Simulation summary

1. Cr3Si-type Ti<sub>3</sub>Pt, at 4.5 GPa: r2SCAN meta-GGA density of states within about 0.2 eV of the Fermi level 1.148 states/eV per atom
2. PbMgSnS<sub>3</sub> (P3m1): vdW-DF2 calculated smallest direct gap 0.842 eV